Simulation summary

At the scalar-relativistic PBE0 level, an isolated neutral Ca–Ca atom pair (most stable electronic state found, E = 0 for the dissociated atoms) (remark: not checked against measurements) shows an interatomic potential at 0.2 Å of 7780.1 eV, an interatomic potential at 0.25 Å of 5000.3 eV, an interatomic potential at 0.3 Å of 3301.9 eV, an interatomic potential at 0.35 Å of 2264.9 eV, an interatomic potential at 0.4 Å of 1611.4 eV and an interatomic potential at 0.45 Å of 1177.3 eV.

According to scalar-relativistic Hartree-Fock, a neutral Lu atom interacting with a neutral Ir atom in vacuum (most stable electronic state found, E = 0 for the dissociated atoms) (remark: not checked against measurements) has an interatomic potential at 0.45 Å of 7249.4 eV, an interatomic potential at 0.5 Å of 5090.8 eV, an interatomic potential at 0.6 Å of 2574.8 eV, an interatomic potential at 0.7 Å of 1387.0 eV, an interatomic potential at 0.8 Å of 783.2 eV and an interatomic potential at 0.9 Å of 454.1 eV.

At the scalar-relativistic CCSD(T) level, a neutral Cl atom interacting with a neutral As atom in vacuum (most stable electronic state found, E = 0 for the dissociated atoms) (remark: not checked against measurements) shows an interatomic potential at 1.5 Å of 7.634 eV, an interatomic potential at 1.6 Å of 3.255 eV, an interatomic potential at 1.8 Å of -1.201 eV and an interatomic potential at 2 Å of -2.701 eV.

According to scalar-relativistic LDA, a neutral Si atom interacting with a neutral Ag atom in vacuum (most stable electronic state found, E = 0 for the dissociated atoms) (remark: not checked against measurements) has an interatomic potential at 0.2 Å of 11666.4 eV, an interatomic potential at 0.25 Å of 7159.8 eV, an interatomic potential at 0.3 Å of 4731.6 eV, an interatomic potential at 0.35 Å of 3295.3 eV, an interatomic potential at 0.4 Å of 2327.6 eV and an interatomic potential at 0.45 Å of 1665.3 eV.

According to scalar-relativistic r2SCAN, a neutral H atom interacting with a neutral Hf atom in vacuum (most stable electronic state found, E = 0 for the dissociated atoms) (remark: not checked against measurements; lacks spin-orbit coupling, which matters here) has an interatomic potential at 1 Å of 8.730 eV, an interatomic potential at 1.1 Å of 4.618 eV, an interatomic potential at 1.2 Å of 1.867 eV, an interatomic potential at 1.3 Å of 0.022 eV and an interatomic potential at 1.4 Å of -1.194 eV.

At the scalar-relativistic PBE0 level, an isolated pair of neutral Ca and Ru atoms (lowest electronic state found, relative to the separate atoms) (remark: not checked against measurements) shows an interatomic potential at 2 Å of -0.705 eV.

According to scalar-relativistic r2SCAN, a neutral Sc atom interacting with a neutral Xe atom in vacuum (most stable electronic state found, E = 0 for the dissociated atoms) (remark: not checked against measurements) has an interatomic potential at 0.6 Å of 1072.5 eV, an interatomic potential at 0.7 Å of 641.1 eV, an interatomic potential at 0.8 Å of 411.8 eV, an interatomic potential at 0.9 Å of 278.1 eV, an interatomic potential at 1 Å of 191.5 eV and an interatomic potential at 1.1 Å of 130.8 eV.

According to scalar-relativistic r2SCAN, a neutral Mg atom interacting with a neutral Fe atom in vacuum (most stable electronic state found, E = 0 for the dissociated atoms) (remark: not checked against measurements) has an interatomic potential at 1.6 Å of 4.696 eV, an interatomic potential at 1.8 Å of 1.820 eV, an interatomic potential at 2 Å of 0.345 eV, an interatomic potential at 2.2 Å of -0.345 eV and an interatomic potential at 2.4 Å of -0.589 eV.

According to scalar-relativistic Hartree-Fock, a neutral P atom interacting with a neutral Se atom in vacuum (most stable electronic state found, E = 0 for the dissociated atoms) (remark: not checked against measurements) has an interatomic potential at 0.2 Å of 9625.9 eV, an interatomic potential at 0.25 Å of 5983.4 eV, an interatomic potential at 0.3 Å of 3876.6 eV, an interatomic potential at 0.35 Å of 2632.2 eV, an interatomic potential at 0.4 Å of 1869.5 eV and an interatomic potential at 0.45 Å of 1379.9 eV.

At the scalar-relativistic Hartree-Fock level, a neutral Cd atom interacting with a neutral Ta atom in vacuum (most stable electronic state found, E = 0 for the dissociated atoms) (remark: not checked against measurements; lacks spin-orbit coupling, which matters here) shows an interatomic potential at 1.1 Å of 166.3 eV, an interatomic potential at 1.2 Å of 109.0 eV, an interatomic potential at 1.3 Å of 72.72 eV, an interatomic potential at 1.4 Å of 49.31 eV, an interatomic potential at 1.5 Å of 33.91 eV and an interatomic potential at 1.6 Å of 23.60 eV.

According to scalar-relativistic MP2, a neutral O atom interacting with a neutral Mo atom in vacuum (most stable electronic state found, E = 0 for the dissociated atoms) (remark: not checked against measurements) has an interatomic potential at 0.7 Å of 212.8 eV, an interatomic potential at 0.8 Å of 116.6 eV, an interatomic potential at 0.9 Å of 63.81 eV, an interatomic potential at 1 Å of 34.12 eV, an interatomic potential at 1.1 Å of 16.94 eV and an interatomic potential at 1.2 Å of 6.681 eV.

At the scalar-relativistic Hartree-Fock level, a neutral Pd atom interacting with a neutral Ta atom in vacuum (most stable electronic state found, E = 0 for the dissociated atoms) (remark: not checked against measurements; lacks spin-orbit coupling, which matters here) shows an interatomic potential at 1.8 Å of 4.568 eV, an interatomic potential at 2 Å of 1.550 eV and an interatomic potential at 2.2 Å of 0.094 eV.